Simulation summary

hexagonal Sc3CoSn in P63/mmc by r2SCAN => size of the Co NMR quadrupolar coupling CQ 67.6 MHz, highest Co NQR frequency 14.5 MHz, principal EFG component Vzz at the Sn site -8.30 ×10²¹ V/m², EFG asymmetry parameter η at the Sn site 0.00
rhombohedral CoCr2TiO6 in R3 by r2SCAN => Curie point Tc 146 K, MFA critical temperature Tc 228 K, magnon bandwidth W 45 meV, spin-wave stiffness 157 meV Å², exchange stiffness A 1.9 pJ/m
K2CoBr5 in I4mm by r²SCAN+U+rVV10 shifted to the HSE06 gap => linear absorption coefficient (direct transitions, 589 nm) 10 per μm
tetragonal MgWIr2 in P4/mmm by r2SCAN => principal EFG component Vzz at the Ir site 19.0 ×10²¹ V/m², EFG asymmetry parameter η at the Ir site 0.00, size of the Ir NMR quadrupolar coupling CQ 374 MHz, highest Ir NQR frequency 187 MHz
monoclinic KAgHfTe2Se in P21/m, Hf vacancy by HSE06 (remark: further charges may be stable) => (0/3−) thermodynamic transition level above the valence band edge 0.39 eV, (0/3−) thermodynamic transition level below the conduction band edge 0.23 eV
rhombohedral LaMnPt2 in R-3m by r²SCAN + spin-orbit coupling => magnetic anisotropy energy density 1.36 MJ/m³, magnetocrystalline anisotropy energy 0.72 meV per magnetic atom
rhombohedral Bi2GeTe4(0001)/cubic CaF2(111) heterojunction by r²SCAN+rVV10 with HSE06 band edges (remark: this method missed its lab check) => CBM of Bi2GeTe4 relative to CaF2 -4.77 eV
tetragonal IrZnGe in P4/nmm by r2SCAN => principal EFG component Vzz at the Ir site 2.74 ×10²¹ V/m², EFG asymmetry parameter η at the Ir site 0.00, size of the Ir NMR quadrupolar coupling CQ 54.0 MHz, highest Ir NQR frequency 27.0 MHz
tetragonal Ca2RuCu3Ge4 in P-4m2 by r2SCAN => shear modulus μ 40.3 GPa, Young's modulus E 106 GPa, universal anisotropy factor AU 0.18
orthorhombic Ga4SnO7 in Pmn21, native Ga interstitial, in the growth that favours it most by r²SCAN with HSE06 band edges (remark: further charges may be stable) => charge-state +1 formation energy (EF at the VB maximum) -0.13 eV
triclinic Y4Hf3O12 in P-1, Y on the Hf site, site 2i at 0.11 0.14 0.91, in the growth that favours it most by r²SCAN with HSE06 band edges => midgap formation energy -0.88 eV
orthorhombic RaMnF4 in Cmc21 by r²SCAN + spin-orbit coupling => local orbital moment on Mn for spin quantisation along the c axis 0.002 μB, Mn orbital magnetic moment (spin quantization axis along [−0.55 1 0]) 0.002 μB
tetragonal ZrRuIr2 in P4/mmm by r2SCAN => size of the Ru NMR quadrupolar coupling CQ 5.20 MHz, highest Ru NQR frequency 1.56 MHz, principal EFG component Vzz at the Ir site 8.08 ×10²¹ V/m², EFG asymmetry parameter η at the Ir site 0.97, size of the Ir NMR quadrupolar coupling CQ 160 MHz, highest Ir NQR frequency 91.4 MHz
Na4MgTeO6 in C2, Ho on Na's site, site 2b at 0 0.16 0.5, in the growth that favours it most by r²SCAN with HSE06 band edges (remark: further charges may be stable) => charge-state +1 formation energy (EF at the VB maximum) -0.55 eV
orthorhombic TlUOsO6 in Imma by r²SCAN shifted to the HSE06 gap => linear absorption coefficient (direct transitions, 589 nm) 4.3 per μm
monoclinic HfAs2O7 in P21/c, substitutional Nb impurity at the Hf site, in the growth that favours it most by r²SCAN with HSE06 band edges (remark: further charges may be stable) => midgap formation energy 0.27 eV
orthorhombic SrPd5P2 in Immm by r2SCAN => lowest plasmon excitation energy 14.90 eV, width of the hyperbolic frequency range 0.00 eV
Ba2In2O5 in Ima2, F on O's site, site 8c at 0.01 0.75 0.25, in the growth that favours it most by r²SCAN with HSE06 band edges (remark: further charges may be stable) => midgap formation energy -0.19 eV
CaAu2F12 in P-4m2 by r²SCAN+rVV10 => principal EFG component Vzz at the Au site -13.1 ×10²¹ V/m², EFG asymmetry parameter η at the Au site 0.06
tetragonal ordered BaIn0.5Ga0.5 in P4/mmm by r2SCAN => size of the In NMR quadrupolar coupling CQ 2.62 MHz, highest In NQR frequency 0.437 MHz
orthorhombic SrCa2HgF8 in Pmmm by r2SCAN => principal EFG component Vzz at the Hg site -2.79 ×10²¹ V/m², EFG asymmetry parameter η at the Hg site 0.62, size of the Hg NMR quadrupolar coupling CQ 26.1 MHz, highest Hg NQR frequency 13.9 MHz
orthorhombic SrIrIn4 in Pmma, Mössbauer signal from 193Ir nuclei by r2SCAN => Ir quadrupole splitting 0.23 mm/s, principal EFG component Vzz at the Ir site 1.32 ×10²¹ V/m², EFG asymmetry parameter η at the Ir site 0.87
tetragonal La2HgGe2 in P4/mbm by r2SCAN => principal EFG component Vzz at the Hg site -6.13 ×10²¹ V/m², EFG asymmetry parameter η at the Hg site 0.00
trigonal FeSn2(CN)6 in P-3, hole carriers by HSE06 + spin-orbit coupling => peak thermoelectric power factor per relaxation time at 300 K 20 ×10¹⁰ W/(m K² s), peak thermoelectric power factor per relaxation time at 600 K 36 ×10¹⁰ W/(m K² s), peak thermoelectric power factor per relaxation time at 900 K 41 ×10¹⁰ W/(m K² s)